Calculated properties

When BaRh₂Zn₃ (space group #63) is calculated with r2SCAN, the spectral width of the hyperbolic regime is 0.00 eV and the absorptive part ε2 of the interband dielectric function averaged from 800 to 2500 nm is 41.